Calculated properties

## Ca$_4$Sn$_3$O$_{10}$ (space group #139)
r²SCAN results
volume: 13.3 Å³/atom